Simulation summary

Compound, Symmetry, System, Method, Remark, Result, observed
Ta2VO6, P42/mnm, "point defect Pt_Ta, 1 in 8", HSE06 hybrid DFT, not the ground state, substitution energy 7.6 eV, -
WO3, P4/nmm, -, DFT-LDA, -, theoretical widest gap near the Fermi level 0.541 eV; theoretical gap between filled and empty levels 0.541 eV, WO3 (phase not stated): band gap 2.6 eV (direct)
Y2InN, Cmcm, "(110) facet, 10.3 Å film", HISS, doubtful: it includes the strain energy of another functional's geometry, surface energy 1.3 J/m², -
YIrO5, C2/c, "point defect F_O (site 1 of 3), 1 in 20", HSE06 hybrid DFT, doubtful: it includes the strain energy of another functional's geometry, substitution energy -1.8 eV, -
Au6Cu5, Immm, -, r2SCAN+SOC, -, theoretical band gap 0.0 eV, -
SrTl2SnCl6, R3, "point defect Se_Cl (site 2 of 2), 1 in 18", SCAN+rVV10, doubtful: it includes the strain energy of another functional's geometry, substitution energy 2.4 eV, -
Fe9PtNi2, P4/mmm, "point defect Cu_Fe (next to 8 Fe), 1 in 18", r2SCAN meta-GGA, "doubtful: the cells may differ in a second way, such as a distortion that only some of them made, so their differences needn't come from the stated change", net spin moment of the cell 50.79 μB, -
Co3CuAl, P2/m, -, PET-OMat-S (machine-learned potential), -, formation energy 0.0 eV per atom, -